Simulation summary

Calculations on CePO4 (P21/c) with r2SCAN+U (remark: the magnetic order is undecided) yield a largest local moment of 0.95 Bohr magnetons, a μ_0M of 0.15 T and an energy gain of the FM state over the most stable alternative spin configuration of 0.0 meV per magnetic atom.
With r²SCAN, we obtain for BaMgGa (P4/nmm, tetragonal) a density ρ of 4.18 g cm⁻³, a ΔE vs. competing phases of -22 meV per atom, a crystal binding energy relative to isolated atoms of 2.57 eV/atom and a total density of states (TDOS) at E_F of 0.69 per eV per atom.
Calculations on La2Pd3Ge5 (Ibam, orthorhombic) with r²SCAN yield a shear elastic modulus of 48 GPa and a Young's modulus of 125 GPa.
Calculations on the (011) surface of InGa3Se5 (P1) with r²SCAN yield a surface energy of 0.3 J m⁻².
With HSE06, we obtain for Na2Bi2Ti3O10 (Pc, monoclinic) a calculated minimum direct band gap of 4.16 eV.
With r²SCAN, we obtain for BaZr2Ir3PtAl2 (P4/nmm, tetragonal) a formation energy of -0.9 eV/atom.
Calculations on Zr8Ga3Ge11BiTe (Amm2) with r²SCAN yield a shear elastic modulus of 74 GPa and a Young's modulus of 180 GPa.
Calculations on the (10-110) facet of La2Th3CN4 (R-3m, rhombohedral) with r²SCAN yield a r2SCAN molecular adsorption energy of NH3 of -0.61 eV.
With r²SCAN, we obtain for Nb39O40 (R-3, rhombohedral) (spin-unpolarized) a formation energy of -2.2 eV/atom.
Calculations on Pb8Ti15MoO40 (Cm, monoclinic) with r2SCANh yield a calculated SOC-corrected band gap of 1.33 eV and a density ρ of 5.93 g cm⁻³.
Calculations on Nb4SiS4 (I4/mcm) with PBEsol yield a formation energy of -1.0 eV/atom.
With r²SCAN, we obtain for Ca4SnAs4 (P-43n, cubic) a formation energy of -1.1 eV/atom.
Calculations on magnesium orthosilicate (R-3, rhombohedral) with r²SCAN yield a calculated energy gap of 4.9 eV. As measured, Mg2SiO4 (forsterite, Pnma) has an optical gap of 7.5 eV (single crystal, onset of absorption, possibly excitonic, band gap may be higher, optical transmission).
Calculations on the (110) facet of K2NiSnSe4 (I4/mcm, tetragonal) (spin-unpolarized) with r²SCAN yield a surface energy of 0.2 J m⁻².
Calculations on Mn2Ti3SnO12 (C2/m, monoclinic) with r2SCAN+U yield a density ρ of 4.87 g cm⁻³ and a ΔE vs. competing phases of 463 meV per atom.
Calculations on the (210) facet of ThAl3 (Pm-3m, cubic) with r²SCAN (remark: perhaps lowered by a distortion) yield a surface energy of 1.0 J m⁻².